First-principles data

According to PBEsol, B19 PtV in Pmma (-0.8% uniaxial strain along [010]) has a calculated energy band gap of 0.00 eV.
According to r2SCAN+D3(BJ), orthorhombic Sb4Se3 in Pnma (at 1.5 GPa) has a lowest Γ-point phonon frequency excluding acoustic modes (imaginary reported as negative) of 18.94 1/cm.
According to SOGGA, orthorhombic AlGa3Sb4 in Amm2 (+2.4% uniaxial strain along [001]) has a lowest Γ-point phonon frequency excluding acoustic modes (imaginary reported as negative) of 39.67 1/cm.
According to SG4, monoclinic AlY2Zn3 in Cm has a density of states within about 0.2 eV of the Fermi energy of 0.556 states/eV per atom.